Formula  Space group  System  Method  Result
Ni2ZnSn2  P-3m1, No. 164  -  DFT (r2SCAN)  bulk modulus B 117 GPa
CaBe2P2  P-3m1, No. 164  -  hybrid DFT (HSE06)  calculated electronic band gap 1.4 eV
Na15Ag(CN2)8  Cm  -  DFT (r2SCAN)  bulk modulus B 48 GPa
Co4Mn3CrS8  P-4, No. 81  -  r2SCANh  calculated electronic band gap 1.1 eV
SrLaScZrO6  Pc, No. 7  -  G0W0 from r2SCAN (with r2SCAN's spin-orbit coupling added)  calculated G0W0+SOC direct band gap 6.53 eV; calculated G0W0+SOC direct–fundamental gap difference 0.00 eV
Be5TiN4  P63/mmc, No. 194  -  DFT (r2SCAN)  magnetization M 0.0 μB/atom
SrMg30B42  P-62m, No. 189  -  DFT (r2SCAN)  formation energy -0.1 eV/atom
Ce2Pt6Ga  C2/m, No. 12  (001) face  RPBE  H adsorption energy (RPBE) -0.04 eV; energy of adsorption of CH3 (GGA-RPBE) 1.19 eV; H adsorption energy minus CH3 adsorption energy (RPBE) -1.22 eV